Crystal; Case; Method; Remark; Nearest-neighbour distance dNN of K (neighbour: Se), charge +1 [Å]; Nearest-neighbour distance dNN of K (neighbour: Se), charge -1 [Å]
α-arsenic triselenide; potassium interstitial; HSE; this charge state isn't settled; 2.94; 2.87